Calculated properties

| Formula | Case | Functional | Remark | Minimum C-W distance between adsorbate C and surface W [angstrom] |
|---|---|---|---|---|
| hexafluorobutadiene adsorbed on W(110), with half a layer of O in threefold hollows (2×1) | adsorbed without dissociation, 0.88/nm² | vdW-DF2 | - | 2.26 |
| aniline adsorbed on bare tetragonal W2N(001), of the β-Mo2N type | coverage 0.68 per nm², intact | rev-vdW-DF2 | the surface is metastable, as it has a lower form | 2.25 |